Calculated properties

DFT (r2SCAN) predicts that Ba2AgRuO5 (P4/mmm) has a net magnetic moment of 0.00 μB per atom.

DFT (r2SCAN) gives BaLaCrTcO6 (F-43m) a net magnetic moment of 0.00 μB per atom.

DFT (r2SCAN) predicts that Hf9Mo3Re2 (P63/mmc) has a net magnetic moment of 0.00 μB per atom.

DFT (r2SCAN) gives NaZnAlAs2 (I-4m2) a net magnetic moment of 0.00 μB per atom.